crystal & case & functional & remark & mean energy of the minority-spin V d level in the conduction band relative to the VBM [eV] & minority-spin V d resonant band minimum in the conduction band relative to the VBM [eV] & upper band edge of the V d level (minority spin) in the CB above the VB edge [eV] & filling fraction of the minority-spin V d level resonant with the conduction band [%] & V projection of the minority-spin V d-like band in the CB [%] \\
\hline
V-doped Si (Fd-3m, 3.12 at.% substitutional V, 1.5×10²¹ cm⁻³) & neutral dopants in a periodic supercell, undoped r2SCAN lattice parameters, without SOC & LAK on r²SCAN geometries & not checked against measurements; its carriers are neither clearly free nor bound; the valence band edge is ill-defined & 2.58 & 1.68 & 3.94 & 0.0 & 44 \\